rev-vdW-DF2 gives adsorbed cyclo-CH₂CH₂CH₂CH₂CHCH on the (111) surface of molybdenum (remark: this method missed its lab check on binding energies) a ΔG_ads (harmonic approximation, 200 °C, 10 Pa) of -0.32 eV, a ΔG_ads (harmonic approximation, 300 °C, 10 Pa) of -0.04 eV and a ΔG_ads (harmonic approximation, 400 °C, 10 Pa) of 0.24 eV.